Calculated properties

| crystal | symmetry | system | functional | remark | result |
|---|---|---|---|---|---|
| LuPo | Fm-3m | - | HSE06 | - | near-Fermi-level density of states (DOS, window half-width ≈ 0.2 eV) 0.598 states/eV per atom; Fermi-surface average of v_F 7.860 10⁵ m/s |
| Nb2CoNi2Si4 | P3m1 | - | MGGAC | - | near-Fermi-level density of states (DOS, window half-width ≈ 0.2 eV) 0.529 states/eV per atom |
| TiTa3 | Fm-3m | - | r2SCAN | - | near-Fermi-level density of states (DOS, window half-width ≈ 0.2 eV) 1.656 states/eV per atom; Fermi-surface average of v_F 4.201 10⁵ m/s |
| Li8Cu | C2/m | at the lattice parameters of Ag8Cu | MS-B86bl | - | near-Fermi-level density of states (DOS, window half-width ≈ 0.2 eV) 0.413 states/eV per atom |
| Pt | Fm-3m | - | HSE06 | doubtful: the run may have ended in a false, metastable or unconverged electronic or spin state | near-Fermi-level density of states (DOS, window half-width ≈ 0.2 eV) 1.393 states/eV per atom; Fermi-surface average of v_F 6.622 10⁵ m/s |
| Ca2AuZn2 | Immm | - | MS-B86bl | - | near-Fermi-level density of states (DOS, window half-width ≈ 0.2 eV) 0.578 states/eV per atom |
| Ca2NiN2 | C2/m | uniaxial strain ∥ [010]: -0.5% | PBEsol | - | near-Fermi-level density of states (DOS, window half-width ≈ 0.2 eV) 0.406 states/eV per atom; energy difference ΔE with respect to the unstrained lattice 0.215 meV atom⁻¹; σ (uniaxial, tension positive) -0.899 GPa |
| PdO2F | C222_1 | - | PBEsol | - | near-Fermi-level density of states (DOS, window half-width ≈ 0.2 eV) 0.484 states/eV per atom |
| CdSnSSe | Pmm2 | at 2 GPa | OFR2 | - | near-Fermi-level density of states (DOS, window half-width ≈ 0.2 eV) 0.230 states/eV per atom |
| Sc2OS2 | P4/nmm | +2.4% (001) biaxial strain | PBEsol | - | near-Fermi-level density of states (DOS, window half-width ≈ 0.2 eV) 0.202 states/eV per atom; energy difference ΔE with respect to the unstrained lattice 12.44 meV atom⁻¹; mean in-plane normal stress in the tension-positive convention 4.831 GPa |
| AlB2-type TiB2 | P6/mmm | +3.38% shear strain between [1-100] and [11-20] | HLE17 | - | near-Fermi-level density of states (DOS, window half-width ≈ 0.2 eV) 0.149 states/eV per atom |
| ordered Hf0.5Ti0.5SSe | P-3m1 | +1% (0001) biaxial strain | rev-vdW-DF2 | - | near-Fermi-level density of states (DOS, window half-width ≈ 0.2 eV) 0.274 states/eV per atom; energy difference ΔE with respect to the unstrained lattice 1.534 meV atom⁻¹; mean in-plane normal stress in the tension-positive convention 1.308 GPa |
| hexagonal Co2Ge | P6_3/mmc | - | r2SCAN | - | near-Fermi-level density of states (DOS, window half-width ≈ 0.2 eV) 0.896 states/eV per atom |
| Au2NiSn | P4/mmm | - | HSE12s | - | near-Fermi-level density of states (DOS, window half-width ≈ 0.2 eV) 0.386 states/eV per atom |
| Ga4Sb3N | Pm-3m | - | LDA | doubtful | near-Fermi-level density of states (DOS, window half-width ≈ 0.2 eV) 0.501 states/eV per atom |
| MnCo5Ga2 | I4/mmm | biaxially strained by +2% in the (110) plane, cell otherwise fixed | r2SCAN | - | near-Fermi-level density of states (DOS, window half-width ≈ 0.2 eV) 0.350 states/eV per atom; spin polarization near the Fermi level 12.62 %; max. atomic spin moment m_s 3.365 Bohr magnetons |